ordered Sc0.6Al0.2In0.2N (space group #44) by r2SCAN+rVV10 (remark: doubtful: it includes the strain energy of another functional's geometry) => energy of mixing ΔE_mix (reference states: Sc3In2N5 and Sc3Al2N5, both in space group Immm) 10.91 meV per atom
LiMgF3 (lithium magnesium fluoride) (space group #63) by DFT (PBEsol) => electron effective mass m* 0.61 m_0
Sc2AlRu3 (space group P-3m1) by DFT (PBE) => ΔH_f -0.53 eV atom⁻¹
La2LuScO6 (space group Pm), neutral O vacancy (site 1 of 6), 30-atom cell, from the pure elements by DFT (PBEsol) (remark: doubtful) => E_form 6.22 eV
Al5InP6 (space group Cm), (010) surface, 17.6 Å film by DFT (PBE) (remark: doubtful: it includes the strain energy of another functional's geometry) => E_surf 0.89 J/m^2
ordered Mg0.5Cd0.5In0.5Ga1.5O4 (space group #160) by SevenNet-l3i5 (machine-learned potential) => ΔH_f -1.80 eV atom⁻¹
MgGa2GeN4 (space group #82), V_Ge[0] center, 40-atom cell, μ_i = μ_i(pure element) by r2SCAN+D3(BJ)-ATM => E_form 8.55 eV
β-thorium(IV) chloride(110) surface, 9.0 Å thick film by DFT (PBEsol) => electron affinity (EA) 4.42 eV